DFT results

| crystal | space group | case | method | remark | result |
|---|---|---|---|---|---|
| 4H-silicon carbide | - | magnesium–magnesium complex (Mg<sub>Si</sub>–Mg<sub>Si</sub>), 4H polytype, q = -1, S = 3/2, Si(h)–Si(k) pair, ≈C1 point group | r2SCAN on HSE06 geometries | - | net spin on all the C atoms 2.76 electrons; net spin on all the Mg atoms 0.16 electrons; net spin on all the Si atoms 0.08 electrons |
| Si<sub>4</sub>O<sub>5</sub>N<sub>2</sub> (amorphous) | - | reaction Si-N + HBr → Si-Br + H-N of one molecule with one Si-N bond, one site chosen for a low TS energy: bond length 1.75 Å, Si under attack bound to 2 O and 2 N, departing N bound to 3 Si at 115° and 129° from the bond | rev-vdW-DF2 on r2SCAN+rVV10 geometries | barely checked against measurements; a learned potential made the glass; probably about 0.2 eV too low, to judge by coupled cluster on molecules; the attacked bond doesn't fully break | transition-state energy (relative to the free gas and the empty glass) 0.03 eV; activation barrier (from the molecule's lowest state beside the bond) 0.41 eV |
| initially bare diamond(100), with symmetric dimers (2×1), after adsorbing 11.9 HF per nm² | - | cell area 1.01 nm² | r2SCAN+rVV10 | from a provisional projection; r2SCAN+rVV10's magnetism here may be an artefact | mean H-C ICOHP (added H bonded to 1 C) -8.57 eV; mean H-C bond order ICOBI (added H bonded to 1 C) 0.90 |
| diamond-cubic germanium | Fd-3m | manganese interstitial defect (Mn<sub>i</sub>), at the measured lattice, charge +1, spin 2, about C3v symmetry, nucleus: Ge with 4 Ge at 2.43 to 2.51 Å and 1 Mn at 2.59 Å, 2.59 Å from the atom with the most spin, mean of 3 alike | DD-PBE0 on HSE06 geometries | - | net spin on the atom (in its Voronoi cell) 0.030 electrons |
| hydroxylated m-HfO<sub>2</sub>(001) (7.6 bridging OH nm⁻²) | - | recoil ejection of H from the surface, T = 0 K, cell area A = 1.06 nm², E<sub>recoil</sub> = 6.641 eV, outward and ⊥ surface, outermost H bound to 1 surface O, single trajectory | r2SCAN molecular dynamics | - | rise of the H (at 1.57 fs) 0.53 Å; rise of the H (at 3.53 fs) 1.04 Å; rise of the H (at 6.69 fs) 1.54 Å; rise of the H (at 11.82 fs) 2.03 Å; rise of the H (at 17.66 fs) 2.55 Å |
| interstitial O near the interface of SiO2 on Si0.5Ge0.5(001) strained to Si | - | 0.8 Å into the Si0.5Ge0.5 from interface 2, bonded to 2 Si at charge 0, bonded to 2 Si at charge -2 | r2SCAN | one site in one model; one charge is only metastable; its rebonding leaves an atom further out short of a bond; its depth differs with its charge; the same calculation in HSE06 missed its lab check | transition level above valence band of Si0.5Ge0.5 (-1/-2) 0.62 eV |
| bare MgO(100) | - | F atom (in C4F5; bonded to C; F-C 1.37 Å) of reacted hexafluorobutadiene (split into C4F5 (on Mg and O) and F (on Mg)), coverage 0.71 per nm² | r2SCAN on r2SCAN+rVV10 geometries | other products may be lower | Bader charge of F (ground state) -0.68 e; Bader charge of F (with the core hole, counting its charge) 0.05 e; adsorbate's gain of Bader electrons with the core hole (which overstates the charge transfer) 0.21 |
| otherwise H-passivated (110) surface of Si | - | band of the Si-C stretch of CH3 bonded to Si (one mode per cell) at the reacting site after the step Ga(CH3)3(g) → Ga(CH3)2* + CH3* (at two bonded surface atoms (bare Si and bare Si)), simulation cell of 1.3 nm² | r2SCAN+rVV10 | not checked against measurements; the product may have lower forms | infrared intensity (per cell, field normal to the surface) 0.2 km/mol |